Calculated properties

When brittle cleavage along a (111) sheet of Pb solutes occupying Ir lattice sites in Ir (space group Fm-3m, no. 225) (Pb areal density 3.91 nm⁻², i.e. 1 per 4 in-plane primitive cells, uncharged cell, interlayer spacing 2.22 Å at the cut) is calculated with RPBE on rescaled r2SCAN geometries (remark: the same calculation in r2SCAN missed its lab check), the change in the relaxed work of separation per Pb atom (its segregation energy from the crystal to the new surface, negative if it embrittles) is -3.19 eV and the relative change in the relaxed work of separation (from the pure crystal's) is -47.1 %.